Simulation summary

Crystal	Symmetry	Theory	Result
DySe	Fm-3m	DFT-r2SCAN	energy of formation -2.02 eV per atom
LiGaGe<sub>2</sub>Te<sub>6</sub>	Cc, #9	HSEsol	theoretical band gap 1.05 eV
SrAs2O6	P-31m	DFT-PBEsol	energy of formation -1.87 eV per atom
Mn<sub>3</sub>AlC	Pm-3m, #221	DFT-PBEsol	shear modulus 148 GPa; Young's modulus 369 GPa